Calculated properties

Within r²SCAN+rVV10, NiPt2Se6 (C2/m) is found to have a solar absorptance of an opaque sample of 54 %, a daylight transmission at 10 nm thickness of 25 %, a width of the hyperbolic region of 0.00 eV and an interband ε2 averaged over 800–2500 nm of 12.
cubic In8SbAs7 (F-43m, No. 216) was studied in r²SCAN+rVV10, where its solar absorptance of an opaque sample equals 64 %, its daylight transmission at 10 nm thickness equals 33 % and its interband ε2 averaged over 800–2500 nm equals 2.6.
Within r²SCAN+rVV10, orthorhombic Sr-Ga-Bi compound SrGaBi (Pnma, No. 62) is found to have a solar absorptance of an opaque sample of 52 %, a daylight transmission at 10 nm thickness of 23 %, a width of the hyperbolic region of 0.00 eV and an interband ε2 averaged over 800–2500 nm of 17.
La6AsP5 (C2/m) was studied in r²SCAN+rVV10, where its solar absorptance of an opaque sample equals 66 %, its daylight transmission at 10 nm thickness equals 48 %, its width of the hyperbolic region equals 0.00 eV and its interband ε2 averaged over 800–2500 nm equals 9.4.
hexagonal calcium gold aluminum silicide (Ca3AuAl3Si2) (P-62m, No. 189) was studied in r2SCAN, where its solar absorptance of an opaque sample equals 45 %, its daylight transmission at 10 nm thickness equals 15 %, its width of the hyperbolic region equals 0.00 eV and its interband ε2 averaged over 800–2500 nm equals 15.
LaMgGeH (P4/nmm) was studied in r2SCAN, where its solar absorptance of an opaque sample equals 49 %, its daylight transmission at 10 nm thickness equals 19 %, its width of the hyperbolic region equals 0.00 eV and its interband ε2 averaged over 800–2500 nm equals 14.
monoclinic francium platinum phosphide (FrPtP) (P21/c, No. 14) was studied in r²SCAN+rVV10, where its solar absorptance of an opaque sample equals 63 %, its daylight transmission at 10 nm thickness equals 50 %, its width of the hyperbolic region equals 0.00 eV and its interband ε2 averaged over 800–2500 nm equals 14.
tetragonal praseodymium bismuth nitride (Pr2BiN) (P4/nmm, No. 129) was studied in r²SCAN+rVV10, where its solar absorptance of an opaque sample equals 62 %, its daylight transmission at 10 nm thickness equals 36 %, its width of the hyperbolic region equals 0.00 eV and its interband ε2 averaged over 800–2500 nm equals 9.3.